Calculated properties

With binary-encounter-Bethe (BEB) theory on G0W0 levels//ωB97X-D3(BJ), we obtain for gaseous Ag(PF3) (name: (trifluorophosphine)silver) (remark: not checked against measurements) a total electron impact ionisation cross-section at 50 eV of 10.8 Å², a total electron impact ionisation cross-section at 70 eV of 11.8 Å², a total electron impact ionisation cross-section at 100 eV of 12.1 Å², a total electron impact ionisation cross-section at 200 eV of 10.5 Å², a total electron impact ionisation cross-section at 500 eV of 6.74 Å² and a total electron impact ionisation cross-section at 1000 eV of 4.24 Å². With binary-encounter-Bethe (BEB) theory on G0W0 levels//ωB97X-D3(BJ), we obtain for gaseous Sn(NH2)3 (name: triamidotin) (remark: not checked against measurements) a total electron impact ionisation cross-section at 50 eV of 12.6 Å², a total electron impact ionisation cross-section at 70 eV of 13.1 Å², a total electron impact ionisation cross-section at 100 eV of 12.6 Å², a total electron impact ionisation cross-section at 200 eV of 9.83 Å², a total electron impact ionisation cross-section at 500 eV of 5.69 Å² and a total electron impact ionisation cross-section at 1000 eV of 3.43 Å². With binary-encounter-Bethe (BEB) theory on G0W0 levels//ωB97X-D3(BJ), we obtain for gaseous MgCl (name: magnesium monochloride) (remark: not checked against measurements) a total electron impact ionisation cross-section at 50 eV of 7.19 Å², a total electron impact ionisation cross-section at 70 eV of 7.00 Å², a total electron impact ionisation cross-section at 100 eV of 6.36 Å², a total electron impact ionisation cross-section at 200 eV of 4.58 Å², a total electron impact ionisation cross-section at 500 eV of 2.50 Å² and a total electron impact ionisation cross-section at 1000 eV of 1.47 Å². With binary-encounter-Bethe (BEB) theory on G0W0 levels//ωB97X-D3(BJ), we obtain for gaseous ZrCp(NMe2)2 (name: (cyclopentadienyl)bis(dimethylamido)zirconium) (remark: not checked against measurements) a total electron impact ionisation cross-section at 50 eV of 34.8 Å², a total electron impact ionisation cross-section at 70 eV of 36.3 Å², a total electron impact ionisation cross-section at 100 eV of 34.9 Å², a total electron impact ionisation cross-section at 200 eV of 27.3 Å², a total electron impact ionisation cross-section at 500 eV of 15.8 Å² and a total electron impact ionisation cross-section at 1000 eV of 9.54 Å². Calculations on gaseous Mo(NMe2) (name: (dimethylamido)molybdenum) with binary-encounter-Bethe (BEB) theory on G0W0 levels//ωB97X-D3(BJ) (remark: not checked against measurements) yield a total electron impact ionisation cross-section at 50 eV of 16.1 Å², a total electron impact ionisation cross-section at 70 eV of 16.5 Å², a total electron impact ionisation cross-section at 100 eV of 15.7 Å², a total electron impact ionisation cross-section at 200 eV of 12.2 Å², a total electron impact ionisation cross-section at 500 eV of 7.08 Å² and a total electron impact ionisation cross-section at 1000 eV of 4.27 Å². Calculations on gaseous BaH (name: barium monohydride) with binary-encounter-Bethe (BEB) theory on G0W0 levels//ωB97X-D3(BJ) (remark: not checked against measurements; too low, as an outer core shell is left out) yield a total electron impact ionisation cross-section at 50 eV of 8.05 Å², a total electron impact ionisation cross-section at 70 eV of 6.97 Å², a total electron impact ionisation cross-section at 100 eV of 5.77 Å², a total electron impact ionisation cross-section at 200 eV of 3.68 Å², a total electron impact ionisation cross-section at 500 eV of 1.84 Å² and a total electron impact ionisation cross-section at 1000 eV of 1.04 Å². With binary-encounter-Bethe (BEB) theory on Hartree-Fock orbitals with an ωB97M-V threshold, we obtain for gaseous Zr(NMe2)3(O2CH) (name: tris(dimethylamido)(formato)zirconium) (remark: not checked against measurements) a total electron impact ionisation cross-section at 50 eV of 28.8 Å², a total electron impact ionisation cross-section at 70 eV of 31.2 Å², a total electron impact ionisation cross-section at 100 eV of 30.9 Å², a total electron impact ionisation cross-section at 200 eV of 25.1 Å², a total electron impact ionisation cross-section at 500 eV of 15.0 Å² and a total electron impact ionisation cross-section at 1000 eV of 9.16 Å². Calculations on gaseous Ru(PhEt)(dmbd) (name: (2,3-dimethylbutadiene)(ethylbenzene)ruthenium) with binary-encounter-Bethe (BEB) theory on G0W0 levels//ωB97X-D3(BJ) (remark: not checked against measurements) yield a total electron impact ionisation cross-section at 50 eV of 44.1 Å², a total electron impact ionisation cross-section at 70 eV of 45.9 Å², a total electron impact ionisation cross-section at 100 eV of 44.1 Å², a total electron impact ionisation cross-section at 200 eV of 34.6 Å², a total electron impact ionisation cross-section at 500 eV of 20.1 Å² and a total electron impact ionisation cross-section at 1000 eV of 12.1 Å². With binary-encounter-Bethe (BEB) theory on Hartree-Fock orbitals with an ωB97M-V threshold, we obtain for gaseous MgCp(NEt2) (name: (cyclopentadienyl)(diethylamido)magnesium) (remark: not checked against measurements) a total electron impact ionisation cross-section at 50 eV of 25.4 Å², a total electron impact ionisation cross-section at 70 eV of 26.7 Å², a total electron impact ionisation cross-section at 100 eV of 25.8 Å², a total electron impact ionisation cross-section at 200 eV of 20.3 Å², a total electron impact ionisation cross-section at 500 eV of 11.8 Å² and a total electron impact ionisation cross-section at 1000 eV of 7.11 Å². With binary-encounter-Bethe (BEB) theory on G0W0 levels//ωB97X-D3(BJ), we obtain for gaseous MnMe(CO)2 (name: dicarbonyl(methyl)manganese) (remark: not checked against measurements) a total electron impact ionisation cross-section at 50 eV of 12.6 Å², a total electron impact ionisation cross-section at 70 eV of 13.7 Å², a total electron impact ionisation cross-section at 100 eV of 13.7 Å², a total electron impact ionisation cross-section at 200 eV of 11.6 Å², a total electron impact ionisation cross-section at 500 eV of 7.20 Å² and a total electron impact ionisation cross-section at 1000 eV of 4.49 Å².